Computed values

| Formula | System | Theory | Remark | Switching barrier [meV per 4-atom cell] |
|---|---|---|---|---|
| SnS-type PbGeSSe monolayer in which Ge and S sit on the upper side and Pb and Se on the lower side | uniform polarization reversal at fixed lattice | DFT-LDA | not checked against measurements | 161.67 |